Simulation summary

Si-Si bond oxidation of SiF$_{3}$-SiF$_{3}$ (silicon cluster model) by H$_{2}$O$_{2}$ in aqueous solution, reactants plus 3 explicit H2O, etchant conc. 1 M, multistep oxidative route
functional: ωB97M-V/C-PCM//B3LYP-D4
remark: this method missed its lab check; no saddle was found, so a constrained structure stands in for it
ΔG(isolated reactants → TS6) at 25 °C with the Si-O bond breaking in TS6: 13.9 kJ mol⁻¹